DFT results

With transition-state theory on optB88-vdW//r²SCAN+rVV10, we obtain for HfCl4 adsorbed on a full inhibitor layer of 1,2,4-triazole (bound by triazole + OH* → C2H2N3* + H2O; 3.4 per nm²) on OH-terminated amorphous SiO2 (4.1 OH nm⁻²) (surface cell area 1.45 nm²) (remark: not checked against measurements; one patch of a glass that a learned potential made; the slab has a lower form; with estimated vibrations) an Arrhenius parameter Ea of molecular desorption at 250 °C of 1.55 eV, a log10(k_des/s⁻¹) for molecular desorption at 150 °C of -0.5, a log10(k_des/s⁻¹) for molecular desorption at 250 °C of 3.0 and a log10(k_des/s⁻¹) for molecular desorption at 350 °C of 5.4.
Calculations on acetylacetone (enol) adsorbed on bare ruthenium(0001) (surface cell area 1.01 nm²) with transition-state theory on rev-vdW-DF2//r²SCAN+rVV10 (remark: this method missed its lab check on desorption) yield an Arrhenius parameter Ea of molecular desorption at 250 °C of 1.70 eV, a log10(k_des/s⁻¹) for molecular desorption at 150 °C of -0.2, a log10(k_des/s⁻¹) for molecular desorption at 250 °C of 3.7, a log10(k_des/s⁻¹) for molecular desorption at 350 °C of 6.3 and a log10(k_des/s⁻¹) for molecular desorption at 450 °C of 8.2.
Calculations on MoO2Cl2 adsorbed on a full inhibitor layer of butylphosphonic acid (bound by BuPO3H2 + OH* → PC4H10O3* + H2O; 3.4 per nm²), less one molecule per cell, on amorphous TiO2 with 4.1 OH per nm² (1.46 nm² cell) with transition-state theory on HSE06-D3(BJ)//r²SCAN+rVV10 (remark: not checked against measurements; one patch of a glass that a learned potential made; the reference layer relaxed to a lower form; with estimated vibrations) yield an Arrhenius parameter Ea of molecular desorption at 400 °C of 0.92 eV, a log10(k_des/s⁻¹) for molecular desorption at 250 °C of 9.0, a log10(k_des/s⁻¹) for molecular desorption at 400 °C of 11.0 and a log10(k_des/s⁻¹) for molecular desorption at 550 °C of 12.2.
With transition-state theory on r²SCAN+rVV10, we obtain for tricarbonyl(trimethylenemethane)ruthenium adsorbed on a full inhibitor layer of 3-hexyne (bound by hexyne → C6H9* + ½ H2; 3.3 per nm²), less one molecule per cell, on bare molybdenum(110) (surface cell area 1.54 nm²) (remark: not checked against measurements; with estimated vibrations) an Arrhenius parameter Ea of molecular desorption at 250 °C of 1.99 eV, a log10(A_des / s⁻¹) for molecular desorption at 250 °C of 20.0, a log10(k_des/s⁻¹) for molecular desorption at 150 °C of -3.7, a log10(k_des/s⁻¹) for molecular desorption at 250 °C of 0.9 and a log10(k_des/s⁻¹) for molecular desorption at 350 °C of 3.9.
Calculations on bis(cyclopentadienyl)dimethylhafnium adsorbed on a full inhibitor layer of trimethoxy(propyl)silane (bound by Si(nPr)(OMe)3 + H* → SiC5H13O2* + CH4O; 2.5 per nm²) on OH-terminated amorphous HfO2 (6.7 OH nm⁻²) (surface cell area 1.19 nm²) with transition-state theory on HSE06-D3(BJ)//r²SCAN+rVV10 (remark: not checked against measurements; one patch of a glass that a learned potential made; with estimated vibrations) yield an Arrhenius parameter Ea of molecular desorption at 250 °C of 0.62 eV, a log10(k_des/s⁻¹) for molecular desorption at 150 °C of 10.4, a log10(k_des/s⁻¹) for molecular desorption at 250 °C of 11.9 and a log10(k_des/s⁻¹) for molecular desorption at 350 °C of 12.8.
Calculations on MoCl5 adsorbed on NH-functionalized TiN(111) with all sites of the next N plane taken by NH (surface cell area 0.93 nm²) with transition-state theory on optB88-vdW//r²SCAN+rVV10 (remark: not checked against measurements; crowded by its periodic images; the adsorbed molecule is an ion) yield an Arrhenius parameter Ea of molecular desorption at 250 °C of 2.01 eV, a log10(k_des/s⁻¹) for molecular desorption at 150 °C of -7.2, a log10(k_des/s⁻¹) for molecular desorption at 250 °C of -2.5, a log10(k_des/s⁻¹) for molecular desorption at 350 °C of 0.6 and a log10(k_des/s⁻¹) for molecular desorption at 450 °C of 2.8.
With transition-state theory on rev-vdW-DF2//r²SCAN+rVV10, we obtain for HfCl4 adsorbed on bare copper(110) (surface cell area 1.08 nm²) (remark: this method missed its lab check on desorption) an Arrhenius parameter Ea of molecular desorption at 250 °C of 1.68 eV, a log10(k_des/s⁻¹) for molecular desorption at 150 °C of -2.6, a log10(k_des/s⁻¹) for molecular desorption at 250 °C of 1.2, a log10(k_des/s⁻¹) for molecular desorption at 350 °C of 3.8 and a log10(k_des/s⁻¹) for molecular desorption at 450 °C of 5.6.
Calculations on MoCl5 adsorbed on a full inhibitor layer of butyltrihydroxysilane (bound by Si(nBu)(OH)3 → SiC4H11O3* + ½ H2; 5.4 per nm²) on bare tungsten(110) (surface cell area 1.48 nm²) with transition-state theory on r²SCAN+rVV10 (remark: not checked against measurements; each molecule is taken to wait as the bound ion; the adsorbed precursor is ionized, so this holds only at about one per cell; with estimated vibrations) yield an Arrhenius parameter Ea of molecular desorption at 400 °C of 1.72 eV, a log10(A_des / s⁻¹) for molecular desorption at 400 °C of 16.8, a log10(k_des/s⁻¹) for molecular desorption at 250 °C of 0.2, a log10(k_des/s⁻¹) for molecular desorption at 400 °C of 3.9 and a log10(k_des/s⁻¹) for molecular desorption at 550 °C of 6.3.
Calculations on pentakis(dimethylamido)tantalum adsorbed on OH-terminated amorphous Al2O3 (7.2 OH nm⁻²) (surface cell area 1.11 nm²) with transition-state theory on optB88-vdW//r²SCAN+rVV10 (remark: not checked against measurements; crowded by its periodic images; includes a rearrangement of the surface; one patch of a glass that a learned potential made; the slab has a lower form) yield an Arrhenius parameter Ea of molecular desorption at 250 °C of 1.65 eV, a log10(k_des/s⁻¹) for molecular desorption at 150 °C of 2.5, a log10(k_des/s⁻¹) for molecular desorption at 250 °C of 6.3, a log10(k_des/s⁻¹) for molecular desorption at 350 °C of 8.8 and a log10(k_des/s⁻¹) for molecular desorption at 450 °C of 10.6.
Calculations on HfCl4 adsorbed on a full inhibitor layer of ethanol (bound by EtOH + OH* → C2H5O* + H2O; 5.6 per nm²), less one molecule per cell, on Cu2O(100) with 5.6 bridging OH/nm² (model of native copper oxide) (surface cell area 1.43 nm²) with transition-state theory on optB88-vdW//r²SCAN+rVV10 (remark: not checked against measurements; with estimated vibrations) yield an Arrhenius parameter Ea of molecular desorption at 250 °C of 0.90 eV, a log10(k_des/s⁻¹) for molecular desorption at 150 °C of 6.7, a log10(k_des/s⁻¹) for molecular desorption at 250 °C of 8.8 and a log10(k_des/s⁻¹) for molecular desorption at 350 °C of 10.2.
Calculations on B2H6 adsorbed on amorphous Si3N4 with 4.3 NH2 and 4.3 NH per nm² (1.16 nm² cell) with transition-state theory on r²SCAN+rVV10 (remark: not checked against measurements; one patch of a glass that a learned potential made; the slab has a lower form) yield an Arrhenius parameter Ea of molecular desorption at 250 °C of 0.29 eV, a log10(A_des / s⁻¹) for molecular desorption at 250 °C of 14.8, a log10(k_des/s⁻¹) for molecular desorption at 150 °C of 11.3, a log10(k_des/s⁻¹) for molecular desorption at 250 °C of 12.0, a log10(k_des/s⁻¹) for molecular desorption at 350 °C of 12.4 and a log10(k_des/s⁻¹) for molecular desorption at 450 °C of 12.7.
With transition-state theory on optB88-vdW//r²SCAN+rVV10, we obtain for tetrakis(dimethylamido)hafnium adsorbed on Mo native oxide, modeled as a-MoO3 with 4.1 OH/nm² (surface cell area 1.46 nm²) (remark: not checked against measurements; an electron probably moves on adsorption; one patch of a glass that a learned potential made) an Arrhenius parameter Ea of molecular desorption at 250 °C of 2.12 eV, a log10(k_des/s⁻¹) for molecular desorption at 150 °C of -4.8, a log10(k_des/s⁻¹) for molecular desorption at 250 °C of 0.0, a log10(k_des/s⁻¹) for molecular desorption at 350 °C of 3.3 and a log10(k_des/s⁻¹) for molecular desorption at 450 °C of 5.6.